Simulation summary

PtAs (space group #194) by GGA-PBEsol → formation energy -0.26 eV per atom